[r²SCAN] a-InGaZnO4 (low density, 5.53 g/cc), Ga atom (bonded to 4 O; 3.90 Å from the defect) at an O vacancy holding one H (charge -1; as H on metal; the missing O was bonded to 2 In and 1 Zn; nearest metals Zn at 1.7 Å, In at 1.7 Å, In at 2.3 Å, Zn at 3.2 Å and In at 3.3 Å) (remark: not checked against measurements; a learned potential made the glass; metals trap two of the electrons, and in HSE06 such forms are almost never as stable as charge +1; without the cell's charged background, about 0.2 eV higher per unit of positive charge; with the core hole its sign may differ): Ga 1s binding energy shift without final-state effects, relative to the Ga average in the defect-free film = -0.15 eV, defect-induced initial-state shift in the Ga 1s binding energy of the same atom = -0.03 eV